Simulation summary

[PBE] Nb2SSe in P-6m2: formation enthalpy = -0.77 eV atom⁻¹
[LDA] AlAs4Ga3 in Pm, [001]–[100] shear strain: +1.5%: hole conductivity effective mass (directional harmonic mean) = 0.133 m_e, E_strained − E_unstrained = 0.551 meV atom⁻¹, shear stress = 0.526 GPa